Crystal & Space group & System & Method & Result \\
\hline
BeLiAgGeS₄ & I-4, tetragonal & - & PBEsol & lowest zone-centre optic mode frequency (negative when imaginary) 70.34 1/cm \\
HfFe$_{5}$ & #216 & +2.4% strain applied along the [110] axis & PET-OMat-S (machine-learned potential) & lowest zone-centre optic mode frequency (negative when imaginary) 133.8 1/cm \\
SeO2 & Pmc21 & - & r2SCAN+D3(BJ) & lowest zone-centre optic mode frequency (negative when imaginary) 45.88 1/cm \\
Mg$_{2}$CoAl$_{3}$ & #194 & - & PBEsol & lowest zone-centre optic mode frequency (negative when imaginary) 117.6 1/cm; phonon contribution to the basal-plane electrical resistivity at 300 K 30.74 μΩ cm; c-axis resistivity due to electron-phonon scattering at 300 K 20.85 μΩ cm; λ$_{ep}$ 0.437; mean free path of electrons at 300 K 5.748 nm \\